compound	system	method	remark	E$_C$ − ε(+2/0) with each charge state at its lowest-energy site [eV]
oxygen vacancy in amorphous InGaZnO$_4$ (cooling rate 270 K/ps)	S3 (168-atom structural model)	HISS	a learned potential made the glass; not checked against measurements	0.45